When B on C's site near the interface of SiO2 on the polar faces of 4H-SiC (3.8 Å into the 4H-SiC from interface 1, the Si face, (0001), of 4H-SiC against SiO2) is calculated with r2SCAN (remark: one site in one model; the same calculation in HSE06 missed its lab check), the Fermi level above the 4H-SiC VBM at which charge states 0 and -1 have equal formation energy is 0.39 eV. When C occupying one Si site near the interface between (0001)-oriented 4H-SiC and its Al2O3 overlayer (Al2O3 on carbon-face (000-1) 4H-SiC, site in the SiC 0.6 Å away from interface 2, with 4 nearest-neighbour C) is calculated with TASK (remark: one site in one model; a metastable level in HSE06; includes a wider rearrangement of the stack; the same calculation in HSE06 missed its lab check), the Fermi level above the 4H-SiC VBM at which charge states +2 and -1 have equal formation energy is 1.12 eV, the Fermi level above the 4H-SiC VBM at which charge states +1 and 0 have equal formation energy is 1.52 eV and the Fermi level above the 4H-SiC VBM at which charge states 0 and -1 have equal formation energy is 0.54 eV.